First-principles data

We ran ωB97M-V//ωB97X-D3(BJ) on gaseous Nb(NtBu)(NEt2)2⁻ (singlet, anion of: (tert-butylimido)bis(diethylamido)niobium) and found that its ΔE(singlet → triplet) excluding zero-point energy is 0.27 eV.
We ran DFT-PBEsol on vacancy-compensated La-doped ZrO₂ (monoclinic, P21/c) with 12.5% La on cation sites and 3.12% vacancies on O sites (film constrained in plane to the (001) net of the polar phase, biaxially strained by 0%, own lowest-energy orientation, alloy modeled by one Zr₂₈La₄O₆₂ SQS) (remark: not checked against measurements) and found that its orientationally averaged static dielectric constant, clamped cell is 21.5, its clamped out-of-plane static dielectric constant with the long axis normal to the film and the 2-fold axis in-plane is 18.7, its orientationally averaged ε_∞ is 5.20, its smallest principal value of ε_r^S (static) is 18.6, its median principal value of the static relative permittivity tensor, constant strain is 22.2 and its highest principal static relative permittivity at constant strain is 23.6.